First-principles data

| compound | space group | case | measured | theory | remark | result |
|---|---|---|---|---|---|---|
| orthorhombic CrRu5 | Cmmm, No. 65 | - | - | MACE-MPA-0 (machine-learned potential) | without LO-TO splitting | ω_max(Γ) 207 cm⁻¹ |
| rhombohedral Pd2CuSn4 | R-3m, No. 166 | - | - | hybrid DFT (HSE06) | - | bulk modulus B 89 GPa |
| SrGa2 | P6/mmm | +1.5% uniaxial strain along [1-100] | - | PBEsol+D3(BJ) | - | mean atomic volume 24 Å^3/atom |
| H4Hg2N2BrCl | Pmm2 | - | - | MACE-MPA-0+D3(BJ) (machine-learned potential) | - | formation energy from the elements -0.5 eV atom⁻¹ |
| WGaBr6 | F-43m | - | - | SOGGA | - | mean atomic volume 31 Å^3/atom |
| La2Y3ScO9 | P3m1 | - | - | MS1 | - | orientationally averaged effective hole mass (harmonic average) 2.713 m0 |
| tetragonal RhCu3Al4 | P4/mmm, No. 123 | - | - | DFT (PBEsol) | - | average DOS within approximately ±0.2 eV of the Fermi level 0.350 states/eV per atom |
| orthorhombic ordered La2Ni2GeAs0.5P0.5 | Imm2, No. 44 | - | - | MS-B86bl | - | average DOS within approximately ±0.4 eV of the Fermi level 0.687 states/eV per atom |
| hexagonal V2MoTiN4 | P-6m2, No. 187 | - | - | PBEsol+DMFT | - | max. long-lived d moment (PM state) 0.389 μB; maximum equal-time d-shell moment 1.802 μB; quasiparticle mass enhancement factor m*/mb 1.400 |
| rhombohedral Ba2TlNbO6 | R-3, No. 148 | +0.8% uniaxial strain along [0001] | - | DFT (PBEsol) | doubtful | orientationally averaged effective hole mass (harmonic average) 0.769 m0 |
| tetragonal Ti3Mo4 | I4/mmm, No. 139 | +0.8% biaxial strain in the (001) plane | - | r²SCAN+SOC | - | average DOS within approximately ±0.2 eV of the Fermi level 1.015 states/eV per atom |
| LiH3NBr | P21 | - | - | DFT (r2SCAN) | - | electron effective mass 0.43 m0 |
| cubic perovskite lanthanum aluminum oxide | - | +2% biaxial strain in the (001) plane | unstrained LaAlO3 (pseudocubic perovskite, R-3c): density = 6.51 g/cm³ (single crystal, 298 K) | DFT (r2SCAN) | - | crystallographic density Dx 6.393 g/cm³; mean NN distance 2.055 angstrom; shortest O–neighbor distance in the first coordination shell 1.865 angstrom; first-shell O bond distance (max.) 1.930 angstrom; out-of-plane strain normal to (001) -1.427 % |
| BaCaV2O7 | C2 | - | - | r²SCAN+D3(BJ)-ATM | doubtful | electron effective mass 3.22 m0 |
| trigonal Ga4N2PAs | P3m1, No. 156 | P3m1 order with 20% unlike pairs | - | hybrid DFT (HSE06) | doubtful: it includes the strain energy of another functional's geometry | formation energy from the elements -0.2 eV atom⁻¹ |
| tetragonal SrPtSn3 | I4mm, No. 107 | - | - | DFT (PBEsol) | - | average DOS within approximately ±0.2 eV of the Fermi level 0.330 states/eV per atom; G_Hill 16.50 GPa; aggregate Young's modulus Y (VRH) 45.64 GPa; second-order elastic constant C11 86.85 GPa; second-order elastic constant C12 49.24 GPa; second-order elastic constant C13 55.57 GPa |